Computed values

crystal; system; functional; remark; result
surface reaction Si2H6* → SiH3SiH2* + H* on silicon-terminated NiSi2(111) precovered with 5.2 CH2CHCH2/nm²; 1.15 nm² surface supercell; r2SCAN+rVV10//rev-vdW-DF2; "not checked against measurements; the surface itself rearranges; the layer rearranges into a lower form than its reference; the layer rearranges into a higher form than its reference, and a lower one may exist; the layer has a lower arrangement that the search missed; the search may have missed a lower arrangement of the layer"; ΔrE for separately adsorbed species -0.36 eV
amorphous phase of ZnSnO3; reaction Zn-O + H2O → Zn-OH + H-O of one molecule with one Zn-O bond, at one representative 1.99 Å Zn–O bond, attacked Zn coordinated by 4 O, leaving O by 4 Zn at 90°, 109° and 113° to that bond; rev-vdW-DF2 on r2SCAN+rVV10 geometries; "the same calculation in r2SCAN+rVV10 missed its lab check on reaction energies; a learned potential made the glass; other bonds change too; the search is unsure in glasses with a metal; the energy may include a settling of the glass; the search may have missed a lower form"; ΔrE relative to the infinitely separated molecule and glass, negative if exoergic 1.59 eV
reaction Al(acac)I* → AlI* + acac* on Al-terminated NiAl(100); acac: acetylacetonate; optB88-vdW//rev-vdW-DF2; this method puts whole depositions too far uphill; ΔrE for separately adsorbed species 0.06 eV
SiBr3Cl* → SiBr3* + Cl* elementary reaction on Si-terminated ZrSi2 ((021) facet, axes c < a < b); -; r2SCAN+rVV10//rev-vdW-DF2; not checked against measurements; ΔrE for separately adsorbed species -1.85 eV
hydroxylated monoclinic HfO2(001), with 7.6 bridging OH per nm²; "reaction O-H* + O-SiH2(NEt2)* → (O)2SiH2* + HNEt2 (later ligand exchange; following O-H* + SiH2(NEt2)2 → O-SiH2(NEt2)* + HNEt2; the grafted Si is bonded to one O of the surface), 1.06 nm² surface cell"; r2SCAN+rVV10; not checked against measurements; "reaction energy to the separated products 0.17 eV; reaction energy to the bound products, pre-desorption -0.61 eV; E_des of the gas-phase product 0.78 eV"
the reaction CH3CCH* → CH3CC* + H* on Si/Ti-terminated Ti5Si3(0001); -; rev-vdW-DF2; "not checked against measurements; the program warned about an electronic state"; ΔrE for separately adsorbed species -0.51 eV
the reaction NH3* → NH2* + H* on Mo(110) precovered with 12.5 CO per nm²; 1.12 nm² cell; optB88-vdW//rev-vdW-DF2; not checked against measurements; ΔrE for separately adsorbed species 0.10 eV
Ru(10-10) with a terrace Cl coverage of 1.1 nm⁻²; etch step *RuO + *Cl → RuOCl(g) (the Ru is an adatom, and takes Cl from the terrace), surface unit cell of 0.92 nm²; RPBE//r2SCAN+rVV10; "not checked against measurements; its electronic state is in doubt; r2SCAN+rVV10's magnetism here may be an artefact"; "E_rxn to the adsorbed product state 0.06 eV; E_rxn to the adsorbed product (lowest-energy configuration found) -0.32 eV"